ordered Sc0.75In0.25N in I4/mmm, tetragonal, +1% strain applied along the [001] axis
functional: PBEsol
energy relative to the unstrained cell: 0.979 meV/atom
uniaxial stress, positive in tension: 2.836 GPa